Calculated properties

In3AlAs4 in R-3m, neutral Al_In defect (site 1 of 2), periodic cell with 32 atoms by DFT-r2SCAN → average outward displacement of the defect's nearest neighbors -0.133 angstrom, largest displacement of a host atom 0.140 angstrom
W5Mo7 (100) in C2/m, t_film = 6.7 Å by MACE-MPA-0 (machine-learned potential) → specific surface energy 3.0 J/m²
Sc4IrNi2 in R-3m by DFT-r2SCAN → electronic density of states near the Fermi level (within about 0.4 eV) 0.533 states/eV per atom
CaZr3N4 in P63/mmc, neutral Vac_N defect (next to 6 Zr), periodic cell with 48 atoms by r²SCAN+SOC → electronic density of states near the Fermi level (within about 0.4 eV) 0.253 states/eV per atom